DFT results

According to r2SCAN, TaVGa2 [#38] ((001) biaxial strain, ε = +0.8%) (remark: without LO-TO splitting) has an ω_max(Γ) of 307 cm⁻¹.
At the rSCAN level, Be4CdZn3Te8 [#156] shows a calculated E_g (direct) of 1.959 eV.